Simulation summary

formula & method & remark & activation energy for adatom hopping on the upper terrace [eV] & ledge diffusion barrier, hopping at the foot of the step [eV] & descent saddle-point energy for the hop mechanism, relative to the upper-edge adsorption site [eV] & ES barrier for descent by hopping, E$_{saddle}$(step) − E$_{saddle}$(terrace) [eV] \\
\hline
single Mn adatom at an A step (with a square microfacet) of Ir(111) & RPBE & the same calculation in r2SCAN+rVV10 missed its lab check on barriers & 0.167 & 0.567 & 0.249 & 0.129 \\